Computed values

PET-OMat-S (machine-learned potential) gives neutral Li in an interstitial position in FeS4Sc2 (I4_1/amd) (28-atom supercell, elemental reference states) a formation energy of -1.53 eV.

DFT (PBEsol) predicts that the neutral Y self-interstitial in rock-salt SeY (Fm-3m) (32-atom simulation cell, Se-rich chemical potentials) has a formation energy of 9.41 eV.